Calculated properties

Crystal  Space group  Theory  Elongation of the Wulff polyhedron  Flatness of the equilibrium crystal habit  Dominant facet family's share of the equilibrium crystal shape (ECS) area [%]  Area-averaged γ of the equilibrium crystal shape (ECS) [J m⁻²]  Formation energy of a 5-nanometer particle [eV per atom]  Sphericity (Wulff construction)
AlN2Y3  #194  r²SCAN  1.41  1  51  1.24  -1.174  0.93